DFT results

Crystal  Symmetry  System  Theory  Result
PbICl  Pnma, orthorhombic  temperature: 300, bands: hse06, carriers: holes, doping: 19  AMSET (r²SCAN's bands fitted to HSE06's, with spin-orbit coupling)  fraction of hole scattering due to polar phonons in the pure crystal at 300 K 95 %; hole POP scattering rate at 300 K (undoped crystal) 555.8 per ps; AMSET-predicted Seebeck coefficient α at nh = 10¹⁹ cm⁻³ and T = 300 K 494 μV/K
CuBSeS  Cc, monoclinic  temperature: 300, bands: hse06, carriers: holes, doping: 19  AMSET (r²SCAN's bands fitted to HSE06's, with spin-orbit coupling)  fraction of hole scattering due to polar phonons in the pure crystal at 300 K 84 %; hole POP scattering rate at 300 K (undoped crystal) 6.3 per ps; AMSET-predicted Seebeck coefficient α at nh = 10¹⁹ cm⁻³ and T = 300 K 217 μV/K
ZnB2S4  I-4, tetragonal  temperature: 300, carriers: holes, doping: 19  DFT-r2SCAN  fraction of hole scattering due to polar phonons in the pure crystal at 300 K 81 %; deformation potential constant for holes 0.9 eV; ε_inf specified in the AMSET settings 6.1; static dielectric constant used in AMSET 8.2; effective polar optical phonon energy 41 meV
BePdS2  P4_2/mmc, tetragonal  temperature: 300, bands: hse06, carriers: holes, doping: 19  AMSET (r²SCAN's bands fitted to HSE06's, with spin-orbit coupling)  fraction of hole scattering due to polar phonons in the pure crystal at 300 K 98 %; AMSET-calculated mobility at 300 K for a hole concentration of 10¹⁹ cm⁻³ 64 cm²/Vs; hole conductivity σp from AMSET (10¹⁹ holes/cm³, 300 K) 102 S/cm; AMSET-predicted Seebeck coefficient α at nh = 10¹⁹ cm⁻³ and T = 300 K 309 μV/K
NaScS2  Fd-3m, cubic  temperature: 300, bands: hse06, carriers: holes, doping: 19  AMSET (r²SCAN's bands fitted to HSE06's, with spin-orbit coupling)  fraction of hole scattering due to polar phonons in the pure crystal at 300 K 82 %; hole POP scattering rate at 300 K (undoped crystal) 99.1 per ps; AMSET-predicted Seebeck coefficient α at nh = 10¹⁹ cm⁻³ and T = 300 K 355 μV/K